DFT results

Within PW6B95-D3(BJ)//ωB97X-D3(BJ), the formation of IrH2I(CO)3 from IrH(CO)3 and HI by gas-phase oxidative addition (remark: the same calculation in ωB97M-V missed its lab check on transition metals' reaction enthalpies; the path may end in a higher isomer of the product) is found to have a reaction enthalpy at 298 K of -122.9 kJ/mol.
the gas-phase protolysis WH2Cp2 + (CH3)3CNH2 → WH((CH3)3CNH)Cp2 + H2 was studied in ωB97M-V//ωB97X-D3(BJ) (remark: this method missed its lab check on transition metals' reaction enthalpies), where its reaction enthalpy at 298 K equals 54.5 kJ/mol, its Gibbs energy of reaction at 100 °C and 1 bar equals 78.7 kJ/mol, its Gibbs energy of reaction at 200 °C and 1 bar equals 85.3 kJ/mol, its Gibbs energy of reaction at 300 °C and 1 bar equals 91.5 kJ/mol and its Gibbs energy of reaction at 400 °C and 1 bar equals 97.5 kJ/mol.
Within PBE0-D3(BJ)//ωB97X-D3(BJ), the gas-phase MeCp protonolysis Rh(MeCp)(1,3-cyclohexadiene) + CH3OH → Rh(CH3O)(1,3-cyclohexadiene) + MeCpH (MeCpH: 1-methylcyclopentadiene, chd: 1,3-cyclohexadiene) (remark: the same calculation in ωB97M-V missed its lab check on transition metals' reaction enthalpies) is found to have a reaction enthalpy at 298 K of 173.6 kJ/mol.
Within PW6B95-D3(BJ)//ωB97X-D3(BJ), the gas-phase protolysis Ti(N(CH3)2)3Cp + N2H4 → Ti(N(CH3)2)2(NH2NH)Cp + HN(CH3)2 (remark: the same calculation in ωB97M-V missed its lab check on transition metals' reaction enthalpies) is found to have a reaction enthalpy at 298 K of -10.6 kJ/mol.